Computed values

Ir(111) (clean surface), surface Ir atom (bonded to 9 Ir, and to I and Hf of the adsorbate; 0.1 Å above the adsorbate-free surface's top heavy atom; one of 3 alike) beside intact adsorbed HfI4, adsorption density 0.98 nm⁻² by r2SCAN ΔSCF on r2SCAN+rVV10 geometries (remark: its lab check passed, but had no case like this; partly dissociated, with a bond stretched by over 18%; at best metastable, as a reacted form is lower) -> Ir 4f7/2 core-level binding energy relative to EF (calibrated against one experimental peak) 60.42 eV, XPS chemical shift of Ir 4f7/2 from the substrate component -0.39 eV, initial-state contribution to the Ir 4f7/2 core-level shift relative to the substrate peak -0.43 eV, Ir 4f7/2 final-state shift vs. the substrate line 0.04 eV